First-principles data

mBEEF predicts that tetragonal Al₆FeMnSc₈ (I4/mmm, #139) has a computed band gap of 0.00 eV. HISS predicts that tetragonal Ag₂Ba₃Mg(1 1 0) (P4/mmm, #123) (11.4 Å thick film) has a computed band gap of 0.00 eV. rVV10 gives orthorhombic vanadium(V) oxyfluoride (VOF₃) (Cmc2₁, #36) a computed band gap of 3.22 eV. DFT (PBEsol) gives tetragonal BaCo₂Ga₄Mg₂Sr (P4/mmm, #123) a computed band gap of 0.00 eV. HISS gives the (11-20) surface of BaAgZn2 (R3m) (9.0 Å film) a computed band gap of 0.00 eV. HSEsol gives Co2MoSi3 (R3m) a computed band gap of 0.68 eV. HSE06 hybrid DFT gives a (110)-oriented slab of CdLi₂Sb (slab thickness of about 7 Å) a computed band gap of 0.00 eV. DFT-LDA gives rhombohedral cadmium sulphide (CdS) (R3m, #160) a computed band gap of 0.88 eV. In the lab, CdS (phase not stated) shows a band gap of 2.42 eV (direct, bulk). HSE06 hybrid DFT gives Ba2Ca2SbBiS (I4mm) a computed band gap of 1.08 eV. GW (G₀W₀@r2SCAN) predicts that orthorhombic IrSSb(1 0 0) (Pca2₁, #29) (12.1 Å thick film) has a computed band gap of 0.82 eV. HSE06 hybrid DFT predicts that the (100) surface of TbAg2Si2 (I4/mmm) (4.1 Å film) has a computed band gap of 0.00 eV. r2SCAN+rVV10 predicts that MnPd4Zn3 (Pmmm) has a computed band gap of 0.00 eV. HSE06 hybrid DFT predicts that orthorhombic Hf₂IrO₈W (Cmm2, #35) has a computed band gap of 0.00 eV. r2SCAN meta-GGA gives the (110) surface of MnCo2Al (Fm-3m) (8.0 Å film) a computed band gap of 0.00 eV. r2SCAN meta-GGA predicts that tetragonal CuHf₄Rh(1 0 1) (P4/mmm, #123) (12.2 Å thick film) has a computed band gap of 0.00 eV. DFT (PBEsol) predicts that tetragonal MgSbZr(1 0 0) (P4/nmm, #129) (10.8 Å thick film) has a computed band gap of 0.00 eV. HSE06 hybrid DFT gives TaCrN (P31m) a computed band gap of 0.00 eV. HSE06 hybrid DFT predicts that orthorhombic SiTiW (Pnma, #62) has a computed band gap of 0.00 eV. LAK predicts that the (110) surface of GaAl2As3 (Cmc21) (12.0 Å film) has a computed band gap of 1.99 eV. DFT (PBEsol) gives orthorhombic C₃HfSi₂ (Imm2, #44) a computed band gap of 0.37 eV. HISS gives the (1 1 0) face of tetragonal lithia (Li₂O) (P4₂/mnm, #136) (12.1 Å thick film) a computed band gap of 3.81 eV. When bulk Li2O (Fm-3m) is measured, the band gap is 8.0 eV (single crystal). LAK predicts that orthorhombic NiRu₃Si₃Zr₂ (Amm2, #38) has a computed band gap of 0.00 eV. HISS predicts that rhombohedral CSbTi₂(112̄0) (R3̄m, #166) (4.8 Å thick film) has a computed band gap of 0.00 eV. SG4 gives cubic CoO₆Sr₂V (Fm3̄m, #225) a computed band gap of 0.21 eV. rev-vdW-DF2 gives tetragonal scheelite lutetium niobate a computed band gap of 3.80 eV. r2SCAN+rVV10 predicts that monoclinic Al₅AsInN₅ (Cm, #8) has a computed band gap of 2.24 eV. DFT-LDA gives rhombohedral Ag₂SrZn(112̄0) (R3m, #160) (4.5 Å thick film) a computed band gap of 0.00 eV. HSE06 hybrid DFT predicts that orthorhombic AgCu₉ (Pmmm, #47) has a computed band gap of 0.00 eV. r2SCAN meta-GGA predicts that orthorhombic AuCaGa(1 0 0) (Imm2, #44) (9.0 Å thick film) has a computed band gap of 0.00 eV. HSE06 hybrid DFT gives the (100) surface of HgGeSe (Pmn21) (9.7 Å film) a computed band gap of 0.78 eV. HSE06 hybrid DFT predicts that the (10-11) surface of V4C3 (R-3m) (12.5 Å film) has a computed band gap of 0.00 eV. HSE06 hybrid DFT predicts that tetragonal P₄SY₅ (I4/m, #87) has a computed band gap of 0.00 eV.